Calculated properties

Crystal & Space group & System & Functional & Heat of formation [eV atom⁻¹] & lab value \\
\hline
CaOHCl & P6₃mc & - & r2SCAN+rVV10 & -2.40 & - \\
Ga₆Pt₇Sc₄ & Im-3m & - & r²SCAN & -1.09 & - \\
GdCaO₂ & R-3m & - & r²SCAN & -3.05 & - \\
PtFe₃ & Fm-3m & - & r²SCAN & -0.18 & - \\
As₄S₄ & C2/c & - & r2SCAN+D4 & -0.16 & formation enthalpy = -31 kJ/mol for AsS (β, 298.15 K) \\
Y2PS & R-3m & - & r²SCAN & -2.14 & - \\
YCo2Si & Pnma & - & r²SCAN & -0.40 & - \\
SnNi₂Si & Pbcm & - & r²SCAN & -0.31 & - \\
V₃TiO₉ & C2/m & - & HSE06 & -2.58 & - \\
half-Heusler PtTiGe & F-43m & - & HSE06 & -1.02 & - \\
NbLaNaKO₅ & P4/nmm & - & r²SCAN & -2.93 & - \\
AlCr₄ & I4/m & treated as non-magnetic & r²SCAN & 0.13 & - \\
BiSb₂Te₄ & R-3m & - & r2SCAN+rVV10 & -0.10 & - \\
CuMn₃ & Cmcm & - & r²SCAN & 0.00 & - \\